Ba7Bi3O2 in I4/mmm | r²SCAN | compression modulus: 35 GPa